β-Ga2O3 in C2/m, Be on Ga's site next to Hf on Ga's site, charge 0, on the Ga site with 6 O at 1.94 to 2.08 Å and the Ga site with 4 O at 1.84 to 1.87 Å / DFT-r2SCAN / Bader charge of O (one atom 2.8 Å from the defect's centre): -1.40 e / Bader charge of O (one atom 2.9 Å from the defect's centre): -1.41 e / Bader charge of O (mean over 2 atoms 3.1 Å from the defect's centre): -1.33 e / Bader charge of O (one atom 3.8 Å from the defect's centre): -1.33 e / Bader charge of Ga (mean over 2 atoms 3.9 Å from the defect's centre): 1.91 e / Bader charge of Ga (one atom 4.1 Å from the defect's centre): 1.99 e
MgAl2O4 spinel, substitutional carbon impurity at the aluminum site / DFT-HSE06 (remark: the host's gap may be too narrow; this method missed its lab check) / transition level above valence band (-1/-3): 5.85 eV / transition level below conduction band (-1/-3): 1.33 eV
α-Al2O3, complex of a substitutional germanium impurity at the aluminum site and a substitutional fluorine impurity at the oxygen site, charge -1, spin 1/2, about C1 symmetry, nucleus: Al with 6 O at 1.87 to 2.03 Å, 3.03 Å from the atom with the most spin / DFT-HSE06 (remark: this charge is never the stable one; the isotropic part lacks core polarization) / isotropic ²⁷Al hyperfine coupling a: 18.6 MHz / axial ²⁷Al hyperfine coupling b (A∥ = a + 2b): 3.58 MHz
Si-Cl scission by HF2⁻ (aq., Si(SiH3)3-Cl cluster for post-halogen-etch Si), no extra explicit waters, [etchant] = 1 mol/L, by an associative mechanism / LC-ωPBE-D3(BJ)/SMD//B3LYP-D4 (remark: this method missed its lab check; rough, as its top isn't a saddle; with so few waters the barrier may be far off) / Gibbs energy barrier at 25 °C (largest rise from the reactants or any minimum reached first): 30.6 kJ/mol / log10 of the Eyring rate per bond in s⁻¹ (25 °C, 1 mol/L of etchant): 7.4
low-density amorphous InGaZnO4 (5.53 g/cm³), O atom (bonded to 2 In and 1 Ga; 3.67 Å from the defect) at interstitial H (charge -1; as H on metal; nearest metals Ga at 1.5 Å, Ga at 2.7 Å, Ga at 2.8 Å, Ga at 3.2 Å and Zn at 3.3 Å) / LAK on r2SCAN geometries (remark: such values missed their lab check; a learned potential made the glass; usually not the lowest form at this charge; includes a lasting rearrangement of the glass) / quadrupole coupling C_Q of ¹⁷O: 3.64 MHz
Ti(CH3)Cp2 adsorbed on Si/Ti-terminated Ti5Si3(0001) / rev-vdW-DF2 (remark: the program warned about an electronic state; an adsorbate's ring lies on the surface, and has nearly left its metal; some starts fell apart, so it may be short-lived) / shortest bond from adsorbate Ti to surface Si: 2.62 Å / shortest bond from adsorbate Ti to surface Ti: 2.68 Å / shortest bond from adsorbate C to surface Ti: 2.22 Å / longest Ti-C bond length within the adsorbate: 2.53 Å / longest C-C bond length within the adsorbate: 1.55 Å / Ti-H bond length within the adsorbate: 2.14 Å
gaseous Mg(EtCp)(OH), name: (ethylcyclopentadienyl)(hydroxo)magnesium / B2GP-PLYP-D3(BJ)//ωB97X-D3(BJ) (remark: not checked against measurements; the ion is at best metastable) / adiabatic electron affinity: 0.05 eV / anion vertical detachment energy: 0.65 eV
a-Ga-Zn-O (cation ratio Ga:Zn = 5:1), H atom (neighbours Ga at 1.61 Å (which has 3 O), Zn at 1.73 Å (3 O); nearest O at 2.39 and 2.66 Å) at an O vacancy holding two H (charge 0; as two H on metals; the missing O was bonded to 2 Ga and 1 Zn; nearest metals Ga at 1.7 Å, Ga at 1.9 Å, Zn at 2.0 Å, Ga at 3.0 Å and Ga at 3.2 Å) / DFT-r2SCAN (remark: such values missed their lab check, which had only other elements; a learned potential made the glass) / quadrupole coupling C_Q of ²H: 0.100 MHz / field-gradient asymmetry η: 0.04